* PbWS2Se2 (space group C2/m): rVV10 (remark: without LO-TO splitting) highest phonon wavenumber at q = 0 (without LO–TO splitting) 320 cm⁻¹
* inverse Heusler Fe2CoGe, (110) plane strained biaxially by +1%: MS-B86bl DOS within ~0.2 eV of EF 0.435 states/eV per atom, average vF 3.997 10⁵ m/s, spin polarization near the Fermi level 34.62 %, largest atomic spin magnetic moment 2.708 μB
* Rb2Se5 (space group C2/m), in the K2Se5 lattice: r²SCAN computed E_gap 1.1 eV
* C16H10HgN4O2 (space group P-1): HSE06+D3(BJ) computed E_gap 2.7 eV
* PdIn4 (space group I41/a): PBEsol DOS within ~0.2 eV of EF 0.392 states/eV per atom
* Ti4N5 (space group I4/m): r²SCAN mean atomic volume 10 Å3/atom
* Sn6SSe3Te2 (space group P3m1): r²SCAN mean atomic volume 29 Å3/atom
* 3R-tantalum diselenide, under 4 GPa: r2SCAN+D3(BJ) lattice parameter a 3.401 Å, unit cell dimension c 18.41 Å, mass density 9.152 g/cc, nearest-neighbor distance averaged over all atoms 2.571 Å, shortest center-to-vertex distance in the Ta coordination polyhedron 2.570 Å, maximum first-shell bond length around tantalum 2.575 Å [expt.: TaSe2 (3R, R3m) at ambient pressure: a = 3.437 Å, density = 8.6 g/cm³]
* NiPtCu3 (space group Imm2): SevenNet-l3i5 (machine-learned potential) enthalpy of formation -0.1 eV per atom
* Al7P6Sb (space group Cm): PBEsol hole effective mass (harmonic mean over directions) 0.344 m_e
* CuAu5In2 (space group Pmm2), (010) plane strained biaxially by -2%: PBEsol mean atomic volume 17 Å3/atom
* Eu2SnSeTe2 (space group Immm): N12 largest atomic spin magnetic moment 6.689 μB
* BaSn2 (space group Pnma): optB88-vdW (remark: doubtful: the gap is so narrow that the bands may be crossed or inverted) computed smallest direct gap 0.411 eV
* Zr2RhNiCu2In2 (space group P-4m2): AM05 DOS within ~0.2 eV of EF 0.641 states/eV per atom
* In5AlP5As (space group P3m1), in the Ga5AlP5As lattice: PBEsol electron band mass 0.36 m_e
* Heusler MnCo2Ge, (111) plane strained biaxially by +1%: LDA magnetic moment 1.3 μ_B/atom [expt.: unstrained MnCo2Ge (Fm-3m): saturation moment per atom = 1.27 μB (magnetisation measurement)]
* Pd5AgSe (space group P4/mmm): r2SCAN+rVV10 mean atomic volume 16 Å3/atom
* CsVCl6 (space group C2/m): r²SCAN total energy with respect to the R-3m structure 0.83 meV per atom
* La2Sc4P2S (space group Cm): r2SCAN+D3(BJ) DOS within ~0.2 eV of EF 0.839 states/eV per atom
* Pd7Cu (space group Fmmm): HSE06 mean atomic volume 15 Å3/atom
* AgScSe2 (space group P3m1): PET-OMAD-S+D3(BJ) (machine-learned potential) enthalpy of formation -1.0 eV per atom
* Ca2ZnGe (space group Fm-3m): HSE06 enthalpy of formation -0.4 eV per atom
* PbSnS2 (space group Amm2): r2SCAN+rVV10 lattice parameter a 4.147 Å, cell length b 4.101 Å, unit cell dimension c 11.65 Å, mass density 6.539 g/cc, nearest-neighbor distance averaged over all atoms 2.635 Å, shortest center-to-vertex distance in the S coordination polyhedron 2.524 Å [expt.: PbSnS2 (teallite, Pnma): density = 6.36 g/cm³]
* GaAlPSb (space group P-4m2): B3LYP computed E_gap 1.5 eV
* ordered IrGa0.2Al0.8 (space group P4/mmm): CHGNet 0.3.0 (machine-learned potential) mean atomic volume 14 Å3/atom
* C22H8S6 (space group P-1): r2SCAN+rVV10 (remark: doubtful) electron band mass 8.24 m_e
* WGeO4 (space group Pnna), +1% biaxial strain in the (001) plane: sX-LDA computed smallest direct gap 1.634 eV
* Sr2Bi2S7 (space group Imma): r2SCAN+rVV10 DOS within ~0.4 eV of EF 0.258 states/eV per atom
* YWAs3 (space group P21/m): PBEsol 589 nm reflectivity 38.76 %, optical constant n at 589 nm 2.618, imaginary part of the refractive index at 589 nm 2.003, optical constant n at 193 nm 1.526, imaginary part of the refractive index at 193 nm 1.736
* Cs2LiInCl6 (space group Fm-3m): optPBE-vdW enthalpy of formation -1.9 eV per atom
* CH4Bi2O (space group P-421m), under 3 GPa: optB88-vdW DOS within ~0.4 eV of EF 0.184 states/eV per atom
* PbCd2ZnSe4 (space group Cm), -0.8% biaxial strain in the (010) plane: r²SCAN E_strain 0.904 meV per atom, mean in-plane stress (negative in compression) -0.546 GPa